DFT results

tetragonal ordered Hf1.5Zr0.5Ru in P4/mmm, tetragonal by r2SCAN → density of states at the Fermi energy including spin-orbit interaction 0.60 per eV per atom, cohesive energy Ec including the spin-orbit interaction 6.53 eV per atom
monoclinic C9H12N2O4 in P21, monoclinic by r2SCAN+rVV10 → average net Bader charge per C atom 0.14 e, average net Bader charge per H atom 0.25 e, average net Bader charge per O atom -0.87 e, average net Bader charge per N atom -0.35 e
BaAu6Ga2Ge2 in P-1 by r2SCAN → colour parameter L* 81, a* value -1, CIELAB yellow-blue coordinate b* 4, CIE 1976 a,b chroma 4
tetragonal HfZr4C4 in I4/m, tetragonal by r2SCAN → E_form -0.94 eV per atom